WC (Cmcm), (0 0 1) slab, d_slab = 4.5 Å | PET-OMAD-S (machine-learned potential) | E_surf 3.6 J m⁻²; vs expt.: WC (P-6m2): mean surface energy 2.8 J/m²